{"formula": "MgMnZnN3", "sg": "Cc, monoclinic", "xc": "GGA-PBE", "DOS within ~0.4 eV of EF [states/eV per atom]": 0.226, "spin polarisation of the electronic states near the Fermi level [%]": 15.84, "largest single-site spin moment (m_max) [μB]": 1.499}
{"formula": "Nb4MnS8", "sg": "P63/mmc", "xc": "r2SCAN meta-GGA", "remark": "not the ground state", "DOS within ~0.4 eV of EF [states/eV per atom]": 0.322, "spin polarisation of the electronic states near the Fermi level [%]": 45.13, "largest single-site spin moment (m_max) [μB]": 3.574, "experiment": "Mn0.25NbS2 (alloy): ordered moment 3.4 μB (for Mn, 4.2 K)"}
{"formula": "TaRuO4", "sg": "P21/c, monoclinic", "case": "uniaxial [001] strain of +1.2%", "xc": "GGA-PBEsol", "remark": "doubtful", "DOS within ~0.4 eV of EF [states/eV per atom]": 0.537, "spin polarisation of the electronic states near the Fermi level [%]": -29.26}
{"formula": "NiMn", "sg": "P4/mmm, tetragonal", "case": "uniaxial [001] strain of -0.75%", "xc": "GGA-PBEsol", "remark": "doubtful", "DOS within ~0.4 eV of EF [states/eV per atom]": 0.937}
{"formula": "Hf3Zr3AlPb", "sg": "R-3", "xc": "DFT-LDA", "DOS within ~0.4 eV of EF [states/eV per atom]": 1.161}
{"formula": "Ru3O4", "sg": "Fd-3m, cubic", "xc": "GGA-PBEsol", "DOS within ~0.4 eV of EF [states/eV per atom]": 1.047, "spin polarisation of the electronic states near the Fermi level [%]": -12.93, "largest single-site spin moment (m_max) [μB]": 0.399}
{"formula": "Cd3Sn2MgO6", "sg": "P4mm, tetragonal", "xc": "DFT-LDA", "DOS within ~0.4 eV of EF [states/eV per atom]": 0.071}
{"formula": "CaMg4Nd", "sg": "R3m, rhombohedral", "xc": "GGA-PBEsol", "remark": "doubtful", "DOS within ~0.4 eV of EF [states/eV per atom]": 2.194}
{"formula": "Mo4Co3Ni5Sn4", "sg": "P-43m, cubic", "xc": "r2SCAN meta-GGA", "DOS within ~0.4 eV of EF [states/eV per atom]": 1.106}
{"formula": "Co4NiSi10", "sg": "Immm, orthorhombic", "case": "2 GPa", "xc": "GGA-PBEsol", "DOS within ~0.4 eV of EF [states/eV per atom]": 0.287}
{"formula": "CdCuW2O8", "sg": "P2, monoclinic", "xc": "GGA-PBE", "remark": "doubtful", "DOS within ~0.4 eV of EF [states/eV per atom]": 0.330}
{"formula": "CrP", "sg": "I4/mmm", "xc": "DFT-LDA", "DOS within ~0.4 eV of EF [states/eV per atom]": 0.837, "largest single-site spin moment (m_max) [μB]": 1.737}
{"formula": "Fe2PtPd", "sg": "P4/mmm, tetragonal", "case": "FM ordering", "xc": "RPBE", "DOS within ~0.4 eV of EF [states/eV per atom]": 0.707, "spin polarisation of the electronic states near the Fermi level [%]": -53.78, "largest single-site spin moment (m_max) [μB]": 3.126}
{"formula": "In3B4As3Sb4", "sg": "R3m, rhombohedral", "xc": "GGA-PBEsol", "DOS within ~0.4 eV of EF [states/eV per atom]": 0.152}
{"formula": "Cu2Cd", "sg": "P63/mmc, hexagonal", "xc": "GGA-PBE", "DOS within ~0.4 eV of EF [states/eV per atom]": 0.352}
{"formula": "Ru4Pt2NiAl7", "sg": "P4mm, tetragonal", "case": "uniaxial [110] strain of -1.6%", "xc": "GGA-PBEsol", "DOS within ~0.4 eV of EF [states/eV per atom]": 0.449, "strain energy Es [meV per atom]": 3.233, "uniaxial stress (+ tensile, − compressive) [GPa]": -4.897}
{"formula": "Co2Cu", "sg": "P-3m1, trigonal", "xc": "r2SCAN+rVV10", "DOS within ~0.4 eV of EF [states/eV per atom]": 0.657, "spin polarisation of the electronic states near the Fermi level [%]": -59.25, "largest single-site spin moment (m_max) [μB]": 1.900}
{"formula": "NbSSe", "sg": "P3m1, trigonal", "xc": "PBE+D3(BJ)", "remark": "doubtful", "DOS within ~0.4 eV of EF [states/eV per atom]": 0.709}
{"formula": "NbVReWS8", "sg": "Pmm2, orthorhombic", "xc": "r2SCAN+rVV10", "DOS within ~0.4 eV of EF [states/eV per atom]": 0.496}
{"formula": "klockmannite CuSe", "sg": "P63/mmc, hexagonal", "case": "biaxial ε∥ = +2.4%, (0001) plane", "xc": "GGA-PBEsol", "DOS within ~0.4 eV of EF [states/eV per atom]": 0.362}
{"formula": "Mn3O4", "sg": "Fd-3m, cubic", "case": "8 GPa", "xc": "GGA-PBEsol", "remark": "doubtful", "DOS within ~0.4 eV of EF [states/eV per atom]": 0.658, "spin polarisation of the electronic states near the Fermi level [%]": 38.47}
{"formula": "W6AlSiC4", "sg": "P-6m2, hexagonal", "case": "uniaxial [1-100] strain of -1%", "xc": "r2SCAN meta-GGA", "DOS within ~0.4 eV of EF [states/eV per atom]": 0.593}
{"formula": "Ta3CN2", "sg": "Pmm2, orthorhombic", "case": "-2.4% [100] uniaxial strain, lateral dimensions fixed", "xc": "GGA-PBEsol", "DOS within ~0.4 eV of EF [states/eV per atom]": 0.239, "strain energy Es [meV per atom]": 15.09, "uniaxial stress (+ tensile, − compressive) [GPa]": -17.95}
{"formula": "WMo6CrN8", "sg": "Pm, monoclinic", "xc": "GGA-PBEsol", "DOS within ~0.4 eV of EF [states/eV per atom]": 0.450}